Calculated properties

* L10 PdCu: DFT-PBEsol (remark: without LO-TO splitting) ω_max(Γ) 223 1/cm
* Li2MgCd (Fm-3m): DFT-r2SCAN enthalpy of formation -0.17 eV/atom
* Zr4Zn3AgIn4 (Imm2): DFT-r2SCAN enthalpy of formation -0.33 eV/atom
* PtAlSn (F-43m): DFT-r2SCAN cell volume per atom 19.5 Å3/atom
* La2PtAgZn4 (Amm2): r2SCAN+SOC cell volume per atom 20.1 Å3/atom
* Sn3Si2Ge4C3 (Cm): DFT-PBEsol cell volume per atom 18.7 Å3/atom
* WC-type ZrS: HISS (remark: without LO-TO splitting) ω_max(Γ) 341 1/cm
* CrB-type TaB, under biaxial strain of +1.6% in the (001) plane, other dimensions fixed: DFT-PBEsol min. optical phonon freq. at Γ (imag. as negative) 159.1 1/cm